MACE-MPA-0 (machine-learned potential) gives HfZr3N2 (Amm2) an energy of formation of -1.3 eV per atom.

SevenNet-l3i5 (machine-learned potential) gives HoAsO4 (I4_1/amd) an energy of formation of -2.4 eV per atom.

r2SCAN+SOC predicts that Mg2Y2AgAu3 (I4mm) has an energy of formation of -0.7 eV per atom.

MACE-MPA-0 (machine-learned potential) gives Fe3Co3Ni2 (Fmmm) an energy of formation of 0.0 eV per atom.

hybrid DFT (HSE06) predicts that Ir2CoAl (P3m1) (remark: doubtful: it includes the strain energy of another functional's geometry) has an energy of formation of -0.2 eV per atom.

SevenNet-0+D3(BJ) (machine-learned potential) gives a sheet of ZrSnSSe3 (Pm) (thickness 1 layer) an energy of formation of -0.8 eV per atom.

DFT-PBEsol gives Be6Hg2MgZn3Te12 (Cm) an energy of formation of -0.3 eV per atom.

hybrid DFT (HSE06) gives Ru4RhAl5 (P4/m) (remark: doubtful: it includes the strain energy of another functional's geometry) an energy of formation of -1.0 eV per atom.

vdW-DF3-opt2 gives a sheet of AlPSe3 (R3) (thickness 1 layer) (remark: doubtful: it includes the strain energy of another functional's geometry) an energy of formation of -0.3 eV per atom.

PET-OMAD-S (machine-learned potential) gives Sc2TeSe (R3m) an energy of formation of -1.5 eV per atom.

DFT (r2SCAN) predicts that a sheet of GeRhTe3 (R-3) (1 layer) (remark: doubtful: it includes the strain energy of another functional's geometry) has an energy of formation of -0.3 eV per atom.

SevenNet-0+D3(BJ) (machine-learned potential) gives La2BiSbO8 (C2) an energy of formation of -2.3 eV per atom.